formula  case  theory  remark  E_seg(L9→L1), that site's H going to ½ H₂(g), negative if favourable [eV]
H-covered Si(001)-2×1, strained by −1.5% in its plane  neutral N atom on Si's site, 2.29 nm² cell  r2SCAN+rVV10  this method missed its lab check  -1.40